Computed values

NiSi3As [P-3m1] by DFT (r2SCAN) → heat of formation -0.19 eV/atom
CoRh3P2 [P-4m2] by DFT (r2SCAN) → heat of formation -0.70 eV/atom
C15 LaRu2 [Fd-3m] by DFT (PBE) → heat of formation -0.09 eV/atom
NpCu4Al8 [I4/mmm] by DFT (r2SCAN) → heat of formation -0.33 eV/atom
LiTh2Te3 [R3m] by r2SCAN+rVV10 → heat of formation -1.25 eV/atom
La3ThN4 [Pm-3m] by DFT (r2SCAN) → heat of formation -1.59 eV/atom
CuCl [Pa-3] by DFT (r2SCAN) → heat of formation -0.53 eV/atom; vs experiment: CuCl (cubic, F-43m): formation enthalpy = -0.705 eV/atom
Zn4B6O12Te [I-43m] by DFT (r2SCAN) → heat of formation -2.20 eV/atom
La3Mg3Ni2Zn [P-62m] by DFT (r2SCAN) → heat of formation -0.23 eV/atom
Na4SiO4 [P-1] by DFT (r2SCAN) → heat of formation -2.28 eV/atom; vs experiment: formation enthalpy = -507.25 kcal/mol (298 K)
Mg2ScNbO6 [R3] by DFT (r2SCAN) → heat of formation -3.21 eV/atom
Pr2Co2Si2I [I4/mmm] by DFT (r2SCAN) → heat of formation -0.83 eV/atom
Na2Sn2Se3 [P-3m1] by r2SCAN+rVV10 → heat of formation -0.66 eV/atom
Zr3Tl2N2 [P6_3mc] by r2SCAN+rVV10 → heat of formation -1.13 eV/atom
ZnIr2Se4 [Fd-3m] by DFT (r2SCAN) → heat of formation -0.49 eV/atom
Ca2GeSiN4 [I-4] by DFT (r2SCAN) → heat of formation -1.11 eV/atom